At the r²SCAN level, a HfZrCN(110) slab (P4/mmm) (slab: large) shows a CO adsorption energy (r2SCAN) of -0.94 eV.